First-principles data

orthorhombic ZnGeN2(010) deposited on orthorhombic LiB3O5(210)
functional: r2SCAN+rVV10
work of separation: 0.960 J/m^2
d_min (film–substrate): 1.50 Å
interface dipole barrier: 0.523 eV